First-principles data

When the (11-20) surface plane of Zr4GeC2S (P-6m2) (slab thickness = 8.4 Å) is calculated with r2SCAN+D3(BJ) (remark: doubtful: it includes the strain energy of another functional's geometry), the specific surface energy is 2.43 J/m^2.